DFT results

Zn$_{2}$Si$_{2}$C$_{3}$ [R3m] was studied in optB88-vdW, where its density of states within about 0.2 eV of the Fermi level equals 0.189 states/eV per atom.

hexagonal CdTe (under biaxial strain of +2% in the (0001) plane) was studied in PET-OMat-S (machine-learned potential), where its energy relative to the unstrained cell equals 5.685 meV/atom and its mean in-plane stress, positive in tension equals 1.232 GPa.

Within DFT (PBEsol), BaCaNb$_{2}$O$_{6}$ [Fm$\bar{3}$m] is found to have a density of states within about 0.2 eV of the Fermi level of 0.251 states/eV per atom, a shear modulus (Hill average) of 85.17 GPa, a Young's modulus (Hill average) of 222.3 GPa, an elastic constant C11 of 369.5 GPa, an elastic constant C12 of 100.5 GPa and an elastic constant C44 of 62.19 GPa.

K$_{2}$PtC$_{2}$ [P$\bar{3}$m1] was studied in r2SCAN meta-GGA, where its volume equals 24 Å³ per atom.

Within DFT (PBEsol), ZrNbNO$_{3}$ [P2$_{1}$] is found to have a mean electron effective mass of 2.41 electron masses.

CaSeO$_{4}$ [Cmcm] was studied in DFT (PBEsol), where its static dielectric constant equals 8.

InGaAlP$_{3}$ [Cm] was studied in PET-OMat-S+D3(BJ) (machine-learned potential), where its volume equals 22 Å³ per atom.

Within WC, kalsilite (KAlSiO$_{4}$) [P6$_{3}$] (remark: doubtful: it includes the strain energy of another functional's geometry) is found to have a formation energy of -2.8 eV per atom. When it is measured, the formation enthalpy is -2114.5 kJ/mol (kalsilite, 298 K).

Mo$_{3}$CrCN$_{3}$ [Pm] was studied in SCAN, where its density of states within about 0.2 eV of the Fermi level equals 0.527 states/eV per atom.

HfMo2ReS8 [P3m1] was studied in MS2, where its density of states within about 0.4 eV of the Fermi level equals 0.253 states/eV per atom, its spin polarisation near the Fermi level equals 15.58 % and its largest spin moment on one atom equals 0.388 μB.

Zn$_{2}$Ge$_{2}$AsP$_{3}$ [C2] (at a pressure of 1.5 GPa) was studied in MACE-MPA-0 (machine-learned potential), where its volume equals 21 Å³ per atom.

WMoN$_{2}$ [Pmm2] was studied in r2SCAN meta-GGA, where its mean Fermi velocity equals 5.447 10⁵ m/s.